{"compound": "Hf2ZrNbN4", "space_group": "P2/m", "method": "r2SCAN meta-GGA", "elastic tensor component C11 [GPa]": 490, "elastic tensor component C12 [GPa]": 161, "elastic tensor component C13 [GPa]": 193, "elastic tensor component C22 [GPa]": 494, "elastic tensor component C23 [GPa]": 193, "elastic tensor component C33 [GPa]": 430}
{"compound": "Y3Ir2Si4", "space_group": "C2/m", "method": "r2SCAN meta-GGA", "elastic tensor component C44 [GPa]": 64.0, "elastic tensor component C55 [GPa]": 60.5, "elastic tensor component C66 [GPa]": 98.2, "elastic tensor component C15 [GPa]": 15.7, "elastic tensor component C25 [GPa]": 0.6, "elastic tensor component C35 [GPa]": -33.4}
{"compound": "Au3Ag4Pd", "space_group": "C2/m", "method": "r2SCAN meta-GGA", "elastic tensor component C11 [GPa]": 192, "elastic tensor component C12 [GPa]": 103, "elastic tensor component C13 [GPa]": 97.0, "elastic tensor component C22 [GPa]": 154, "elastic tensor component C23 [GPa]": 126, "elastic tensor component C33 [GPa]": 176}
{"compound": "Ti2Y2O5Se2", "space_group": "I4/mmm", "method": "r2SCAN meta-GGA", "elastic tensor component C11 [GPa]": 238, "elastic tensor component C12 [GPa]": 68.4, "elastic tensor component C13 [GPa]": 55.9, "elastic tensor component C33 [GPa]": 57.5, "elastic tensor component C44 [GPa]": 45.9, "elastic tensor component C66 [GPa]": 107}
{"compound": "Na6Be8O11", "space_group": "P-1", "method": "r2SCAN meta-GGA", "elastic tensor component C45 [GPa]": -8.4, "elastic tensor component C46 [GPa]": 12.7, "elastic tensor component C56 [GPa]": -8.8}
{"compound": "CsTmP4O12·6H2O", "space_group": "C2/c", "method": "r2SCAN meta-GGA", "elastic tensor component C44 [GPa]": 22.8, "elastic tensor component C55 [GPa]": 21.8, "elastic tensor component C66 [GPa]": 11.9, "elastic tensor component C15 [GPa]": 0.8, "elastic tensor component C25 [GPa]": 3.8, "elastic tensor component C35 [GPa]": 0.5}
{"compound": "ordered Mg0.5Cd0.5S", "space_group": "C2/m", "method": "r2SCAN meta-GGA", "elastic tensor component C11 [GPa]": 93.9, "elastic tensor component C12 [GPa]": 48.8, "elastic tensor component C13 [GPa]": 35.9, "elastic tensor component C22 [GPa]": 95.3, "elastic tensor component C23 [GPa]": 62.7, "elastic tensor component C33 [GPa]": 94.4}
{"compound": "CuVO7Se2", "space_group": "P21/c", "method": "r²SCAN+rVV10", "elastic tensor component C46 [GPa]": -5.1}